DFT results

Q: What does r²SCAN give for the terbium iron boride TbFe2B2 [I4/mmm, no. 139]?
A: The ΔE_f is -0.34 eV atom⁻¹.

Q: What does AMSET without the carriers' screening of phonons (r2SCAN's bands fitted to HSE06's, with spin-orbit coupling) give for the bismuth scandium sulfide BiSc3S6 [P21/m, no. 11]?
A: The AMSET hole drift mobility at T = 900 K is 2 cm²/(V s), the maximum p-type power factor at 900 K from AMSET is 3.4 μW/(cm K²), the Seebeck coefficient calculated with AMSET at 900 K and a hole concentration of 10¹⁹ cm⁻³ is 470 μV/K, the peak p-type ZT at 900 K with an assumed lattice thermal conductivity is 0.26, the μ_h (AMSET, 900 K, second-best axis) is 2 cm²/(V s) and the intrinsic hole–polar-phonon scattering rate at 900 K is 573.0 per ps.

Q: What does r²SCAN give for filled skutterudite LaPt4Ge12?
A: The crystallographic density D_x is 9.16 g cm⁻³, the energy relative to competing phases is 10 meV/atom, the cohesive energy is 4.72 eV atom⁻¹ and the DOS(E_F) is 0.59 per eV per atom.

Task: estimate the r²SCAN result for the (001) surface of V5C2 [P-1].
Answer: work function φ 4.45 eV